Computed values

Compound & Space group & Method & Remark & ΔE$_{f}$ [eV/atom] \\
\hline
BiBr$_{2}$SbSr$_{4}$ & P2$_{1}$/m & PET-OMat-S (machine-learned potential) & - & -1.44 \\
MoSeTe & C2/m & rVV10 & - & -0.19 \\
AlCu$_{4}$Ti$_{5}$ & P4/mmm & MACE-MPA-0 (machine-learned potential) & - & -0.13 \\
InYZn$_{2}$ & Cmcm & DFT (PBEsol) & - & -0.41 \\
Ir$_{4}$PdTa$_{5}$ & P4/mmm & r2SCAN meta-GGA & - & -0.58 \\
Ag$_{8}$Pd & P$\bar{3}$m1 & HSE06 hybrid DFT & doubtful: it includes the strain energy of another functional's geometry & -0.03 \\
As$_{2}$O$_{2}$Se$_{3}$Sr$_{2}$ & C2/m & DFT (PBEsol) & - & -1.48 \\
Ca2Au10AlGa & P-4m2 & SevenNet-0 (machine-learned potential) & - & -0.46 \\
Cl$_{7}$FGe$_{2}$Sn & Cm & r2SCAN meta-GGA & doubtful: it includes the strain energy of another functional's geometry & -1.14 \\
Cu$_{2}$PbSe$_{4}$Zn & I$\bar{4}$2m & r2SCAN meta-GGA & - & -0.42 \\
ordered SrZn$_{1.5}$Cd$_{2.5}$ & P$\bar{4}$m2 & LAK & doubtful: it includes the strain energy of another functional's geometry & -0.19 \\
Mn$_{3}$PdPt$_{2}$ & P3m1 & WC & not the ground state; doubtful: it includes the strain energy of another functional's geometry & 0.06 \\
AgScSe$_{2}$ & R$\bar{3}$m & LAK & - & -1.22 \\
CuLuO$_{3}$ & R$\bar{3}$c & HSE06 hybrid DFT & doubtful: it includes the strain energy of another functional's geometry & -1.83 \\
IrPt & I4$_{1}$/amd & SevenNet-0 (machine-learned potential) & - & 0.08 \\
O$_{6}$SY$_{2}$ & I$\bar{4}$2m & DFT (PBEsol) & - & -2.77 \\